First-principles data

Compound  Symmetry  System  Functional  Remark  Surface energy [J/m2]
PdRbCsSe2 (100) surface  Imm2  3.8 Å thick layer  rev-vdW-DF2  doubtful: it includes the strain energy of another functional's geometry  0.56
Rh3Ta (0001) surface  P6_3/mmc  6.6 Å thick layer  PET-OMat-S (machine-learned potential)  -  2.23